Computed values

CsGeF3 in R3m | r2SCAN+rVV10 | volume 20.3 Å³ per atom
Zr(SeO3)2 in P21 | G0W0@r2SCAN (with r2SCAN's spin-orbit coupling added) | computed Eg^dir (G0W0+SOC) 6.69 eV | computed energy difference between the lowest direct and fundamental quasiparticle gaps (G₀W₀ including spin–orbit coupling) 0.07 eV
Ga2GeSe2 in P3m1 | DD-RSH-CAM with spin-orbit coupling | computed energy band gap 1.22 eV
K2BrClF2 in I4mm | r2SCAN+rVV10 | formation energy from the elements -1.96 eV per atom